{"compound": "CuAl", "space_group": "P-1", "method": "DFT (PBEsol)", "electronic density of states near the Fermi level (within about 0.2 eV) [states/eV per atom]": 0.214}
{"compound": "PbZnSc2", "space_group": "P4/mmm", "system": "uniaxial strain ∥ [100]: +4.5%, transverse dimensions constant", "method": "DFT (PBEsol)", "electronic density of states near the Fermi level (within about 0.2 eV) [states/eV per atom]": 0.726, "mean carrier speed at the Fermi energy [10⁵ m/s]": 3.085, "strain energy per atom [meV/atom]": 9.205, "longitudinal stress in uniaxial tension (+) or compression (−) [GPa]": 2.938}
{"compound": "Al2NiCo", "space_group": "Pmn2_1", "method": "DFT (PBEsol)", "electronic density of states near the Fermi level (within about 0.2 eV) [states/eV per atom]": 0.648}
{"compound": "Hf3Se5Te", "space_group": "P3m1", "method": "r2SCAN+rVV10", "remark": "doubtful", "electronic density of states near the Fermi level (within about 0.2 eV) [states/eV per atom]": 0.081}
{"compound": "SbI2", "space_group": "I4/mmm", "method": "vdW-DF-cx", "electronic density of states near the Fermi level (within about 0.2 eV) [states/eV per atom]": 0.578, "mean carrier speed at the Fermi energy [10⁵ m/s]": 5.468, "ħω_p (directional average) [eV]": 3.998, "intraband plasma energy for polarisation parallel to the basal plane [eV]": 4.427, "bare c-axis plasma frequency ωp,c [eV]": 2.959, "orientationally averaged ρλ figure of merit [10⁻¹⁶ Ω m²]": 18.04}
{"compound": "Sn2Cd3Pt3", "space_group": "Pm", "system": "+2% strain applied along the [001] axis", "method": "DFT (PBEsol)", "electronic density of states near the Fermi level (within about 0.2 eV) [states/eV per atom]": 0.335, "strain energy per atom [meV/atom]": 0.231, "longitudinal stress in uniaxial tension (+) or compression (−) [GPa]": 0.422}
{"compound": "NiPtFeMo", "space_group": "P4mm", "method": "WC", "electronic density of states near the Fermi level (within about 0.2 eV) [states/eV per atom]": 0.842, "mean carrier speed at the Fermi energy [10⁵ m/s]": 3.164, "spin polarisation of the electronic states near the Fermi level [%]": -31.96, "maximum local spin moment [μ_B]": 2.828}
{"compound": "ordered PtCoGe0.5Si1.5", "space_group": "Pm", "system": "biaxial ε∥ = +2.4%, (001) plane", "method": "DFT (PBEsol)", "electronic density of states near the Fermi level (within about 0.2 eV) [states/eV per atom]": 0.255, "strain energy per atom [meV/atom]": 15.07, "average in-plane stress (σxx + σyy)/2 (tensile > 0) [GPa]": 7.163}